Simulation summary

compound, symmetry, system, method, PBEsol rms displacement of Au along one axis at 298 K [Å]
HfAuGa, "P63mc, No. 186", element: Au, "PBEsol, harmonic", 0.076
LaAu2Si2, I4/mmm, element: Au, "PBEsol, harmonic", 0.095
ScAuSi, "P63mc, No. 186", element: Au, "PBEsol, harmonic", 0.082
TiAuGa, "F-43m, No. 216", element: Au, "PBEsol, harmonic", 0.072